First-principles data

When a Br-for-S substitution in Rh₂NiS₄ (I4₁/amd, No. 141) (site fraction 1/16) is calculated with r2SCAN, the substitution energy is 0.56 eV.
When Fe substituting for Ge in Sr2GeO4 (P21/c) (1 in 4) is calculated with HSE06, the theoretical gap between filled and empty levels is 2.116 eV, the net spin moment of the cell is 4 μB and the largest spin moment on one atom is 3.240 μB.